First-principles data

| Crystal | Case | Method | Remark | Result |
|---|---|---|---|---|
| dissociation of adsorbed MoO$_2$Cl$_2$ into adsorbed MoO$_2$Cl and Cl on O-precovered Mo(110) (10.7 O atoms per nm²) | surface cell area 1.12 nm² | harmonic transition-state theory on RPBE//rev-vdW-DF2 | the layer has a lower arrangement that the search missed; the saddle has no imaginary mode on a rigid slab; the layer rearranges into a higher form than its reference, and a lower one may exist; DFT didn't follow the whole path; may be too fast, as any rise to the separated fragments isn't counted | log₁₀ of the reaction probability per gas-surface collision at 300 °C, without blocking by the layer -2.1 |
| the reaction HCHO* → CH2* + O* on Ru(0001) precovered with 3.1 Me-amd per nm² | 1.59 nm² cell, Me-amd: N,N'-dimethylacetamidinate | harmonic transition-state theory on RPBE//rev-vdW-DF2 | any barrier to entering the layer is left out | log₁₀ of the reaction probability per gas-surface collision at 300 °C, without blocking by the layer -13.5 |
| cleavage of one Br atom from adsorbed SiH$_2$Br$_2$ to form SiH$_2$Br* and Br* on the Sc/Si termination of ScSi(010) (axes chosen so that c < a < b) | - | harmonic transition-state theory on optB88-vdW//rev-vdW-DF2 | the same calculation in rev-vdW-DF2 missed its lab check on barriers; it probably has a faster way to split; no saddle was found on the path | log10 of the reaction probability per incident gas molecule at 300 °C 0.0 |
| surface reaction WOCl$_4$* → WOCl$_3$* + Cl* on silicon-terminated tetragonal WSi$_2$(112) precovered with 4.8 CH$_3$/nm² | surface cell area 1.24 nm² | harmonic transition-state theory on r²SCAN+rVV10//rev-vdW-DF2 | the same calculation in rev-vdW-DF2 missed its lab check on clean surfaces' barriers; the surface itself rearranges; the layer rearranges into a higher form than its reference, and a lower one may exist; DFT didn't follow the whole path; may be too fast, as any rise to the separated fragments isn't counted | log₁₀ of the reaction probability per gas-surface collision at 300 °C, without blocking by the layer -8.7 |